First-principles data

monoclinic Ag4KCsRb2S4 (C2/m, No. 12) by HISS → calculated lowest direct bandgap 1.813 eV
tetragonal rubidium lithium tungsten oxide RbLiWO4 (I-4, No. 82) by DFT-PBEsol → calculated lowest direct bandgap 4.966 eV